First-principles data

Within ωB97X-D3(BJ), gaseous WCl4(OiPr)2 (name: tetrachlorodiisopropoxotungsten) is found to have a shortest centre–ligand W–Cl bond distance of 2.293 Å, a maximum W–Cl distance (central atom to ligand) of 2.355 Å, a tungsten–oxygen distance (centre to ligand) of 1.814 Å, a smallest angle between two W–Cl bonds at the same W atom of 90 deg, a maximum bond angle θ(Cl-W-Cl) of 180 deg and a narrowest Cl–W–O angle of 85 deg.